r2SCAN predicts that (111) cleavage through a layer of interstitial C in rhodium [Fm-3m] (1 C per 4 primitive in-plane unit cells (planar density 4.0 × 10¹⁴ cm⁻²), electrically neutral cell, cleaved between layers initially 2.19 Å apart, C on the relaxed fracture surface) (remark: r2SCAN probably overstates the clean faces' magnetism) has a work function (of the face with C) of 5.7 eV.